Compound	Symmetry	Method	Remark	Surface energy [J/m²]
(011̄)-oriented Hf15 O32 W1 surface	P1, #1	DFT-r2SCAN	-	1.67
(201̄)-oriented Al3 Ga5 Ge1 O14 surface	C2/m, #12	DFT-r2SCAN	perhaps lowered by a distortion	1.23
(221)-oriented γ2-AuZn₃ surface	-	DFT-r2SCAN	-	1.02
(100)-oriented Ca9 O18 Si4 surface	P2₁/c, #14	DFT-r2SCAN	may be polar	0.86
(101)-oriented Ga1 Pt1 Si1 surface	P4/nmm, #129	DFT-r2SCAN	-	0.99
(110)-oriented Al1 In1 Se2 surface	I4/mcm, #140	r2SCAN+rVV10	-	0.24
(001)-oriented Mo3 Nb2 O14 surface	Pm, #6	DFT-r2SCAN	may be polar	0.89
(110)-oriented N2 Ta1 Y1 surface	Pnma, #62	DFT-r2SCAN	-	1.81